First-principles data

* intermediate in the aqueous cleavage of the Si-N bond of Si(OSi(OH)3)(OH)2-NHSiH3 (a cluster model of nitride with silica on it) by HF with H3O⁺, 3 further explicit waters, etchant at 1 mol/L, its parts already together, associative path; at this point: adduct: ωB97M-V/SMD//B3LYP-D4 Si-N WBO (bond to leaving group) 0.43, IAO-derived charge of the silicon center 1.91 e, intrinsic atomic orbital (IAO) charge of the departing nitrogen -0.94 e, Si-F Wiberg bond order (new bond) 0.50